Calculated properties

zircon-type ZrSiO4, defect pair of La on the Zr site and P on the Si site, net charge -2 e
functional: DFT-r2SCAN
remark: such values missed their lab check
initial-state ΔEB(O 1s) w.r.t. perfect crystal (one atom at r = 4.6 Å from defect center, higher-valued of 2 site types at this r): -0.69 eV

monoclinic HfO2 (space group P21/c), Y on Hf's site next to Zr on Hf's site, charge -1
functional: DFT-r2SCAN
remark: such values missed their lab check
defect-induced change in the 1s binding energy of one oxygen atom 0.7 Å from the center of the defect (initial-state model, relative to the perfect crystal): -0.52 eV
defect-induced change in the 1s binding energy of one oxygen atom 2.4 Å from the center of the defect (initial-state model, relative to the perfect crystal): -0.46 eV
O 1s binding energy shift from the defect-free crystal in the initial-state approximation, for one atom 2.5 Å from the defect centre (lower value of 2 site types at this distance): -0.50 eV
initial-state ΔEB(O 1s) w.r.t. perfect crystal (one atom at r = 2.5 Å from defect center, higher-valued of 2 site types at this r): -0.18 eV
O 1s ΔBE (initial state, defective minus perfect crystal, 2-atom average at 2.9 Å from the defect center): -0.17 eV
O 1s binding energy shift from the defect-free crystal in the initial-state approximation, for one atom 3.0 Å from the defect centre (lower value of 2 site types at this distance): -0.41 eV

hexagonal GeO2, defect pair of Y on the Ge site and H at an interstitial site, net charge 0 e
functional: DFT-r2SCAN
remark: such values missed their lab check
defect-induced change in the 1s binding energy of one oxygen atom 3.9 Å from the center of the defect (initial-state model, relative to the perfect crystal): 0.01 eV
Ge 2p ΔBE (initial state, defective minus perfect crystal, 2-atom average at 4.1 Å from the defect center): 0.15 eV
defect-induced change in the 2p binding energy of one germanium atom 4.2 Å from the center of the defect (initial-state model, relative to the perfect crystal): -0.47 eV
defect-induced change in the 1s binding energy of one oxygen atom 4.2 Å from the center of the defect (initial-state model, relative to the perfect crystal): 0.25 eV

beta-Ga2O3, defect pair of N on the O site and Zr on the Ga site, charge state 0, O site with 4 Ga neighbours at 1.87–2.07 Å and Ga site with 6 O neighbours at 1.94–2.07 Å
functional: DFT-r2SCAN
remark: such values missed their lab check
defect-induced change in the 1s binding energy of one oxygen atom 2.2 Å from the center of the defect (initial-state model, relative to the perfect crystal): 0.12 eV
defect-induced change in the 1s binding energy of one oxygen atom 2.3 Å from the center of the defect (initial-state model, relative to the perfect crystal): -0.23 eV
defect-induced change in the 1s binding energy of one oxygen atom 2.4 Å from the center of the defect (initial-state model, relative to the perfect crystal): 0.22 eV
defect-induced change in the 1s binding energy of one oxygen atom 2.5 Å from the center of the defect (initial-state model, relative to the perfect crystal): -0.03 eV
defect-induced change in the 1s binding energy of one oxygen atom 3.0 Å from the center of the defect (initial-state model, relative to the perfect crystal): -0.27 eV
oxygen 1s initial-state chemical shift in binding energy, referenced to the perfect lattice and averaged over the 3 atoms in the lower-valued of 2 distinct sets lying 3.1 Å from the centre of the defect: -0.07 eV